compound & space group & method & density by the RPA [g/cm³] \\
\hline
BiInO3 & R3c & derived from the RPA on the volume (on r2SCAN's orbitals) & 8.59 \\
Si3O4N2H2 & C2/c & derived from the RPA on the volume (on r2SCAN's orbitals) & 2.40 \\